Formula; Symmetry; System; Theory; Result
silver; Fm-3m, no. 225; H in an interstitial position, lowest-energy site, H coordinated by 6 Ag; r²SCAN; "vibrational energy ħω of H in the fixed host (lowest of three modes) 56 meV; vibrational energy ħω of H in the fixed host (middle of three modes) 56 meV; vibrational energy ħω of H in the fixed host (highest of three modes) 56 meV"
Ta2AlC; P63/mmc, no. 194; H bound to the C vacancy, H adjacent to 6 Ta; r²SCAN; "vibrational energy ħω of H in the fixed host (lowest of three modes) 85 meV; vibrational energy ħω of H in the fixed host (middle of three modes) 90 meV; vibrational energy ħω of H in the fixed host (highest of three modes) 90 meV"
OsAl; Pm-3m, no. 221; H in an interstitial position, lowest-energy site, H coordinated by 2 Os and 2 Al; r²SCAN; "vibrational energy ħω of H in the fixed host (lowest of three modes) 126 meV; vibrational energy ħω of H in the fixed host (middle of three modes) 141 meV; vibrational energy ħω of H in the fixed host (highest of three modes) 235 meV"
hafnium; P63/mmc, no. 194; H in an interstitial position, lowest-energy site, H coordinated by 4 Hf; r²SCAN; "vibrational energy ħω of H in the fixed host (lowest of three modes) 142 meV; vibrational energy ħω of H in the fixed host (middle of three modes) 164 meV; vibrational energy ħω of H in the fixed host (highest of three modes) 164 meV"
hafnium carbide; Fm-3m, no. 225; H in an interstitial position, lowest-energy site, H coordinated by 1 C; r²SCAN; "vibrational energy ħω of H in the fixed host (lowest of three modes) 161 meV; vibrational energy ħω of H in the fixed host (middle of three modes) 161 meV; vibrational energy ħω of H in the fixed host (highest of three modes) 293 meV"
niobium nitride; P-6m2, no. 187; diffusion of interstitial H, highest saddle point for 3D diffusion, H coordinated by 1 N, host N displaced from lattice sites; r²SCAN; "vibrational energy ħω of H in the fixed host (lower of two modes across the path) 226 meV; vibrational energy ħω of H in the fixed host (higher of two modes across the path) 365 meV"
Cu; Fm-3m; H migration by the interstitial mechanism, at the highest saddle for diffusion in three dimensions, H next to 3 Cu; r²SCAN; "vibrational energy ħω of H in the fixed host (lower of two modes across the path) 185 meV; vibrational energy ħω of H in the fixed host (higher of two modes across the path) 185 meV"
Ti2CN; I41/amd, no. 141; H bound to the C vacancy, H coordinated to 6 Ti, one N atom shifted from its own site onto the C sublattice; r²SCAN; "vibrational energy ħω of H in the fixed host (lowest of three modes) 100 meV; vibrational energy ħω of H in the fixed host (middle of three modes) 101 meV; vibrational energy ħω of H in the fixed host (highest of three modes) 103 meV"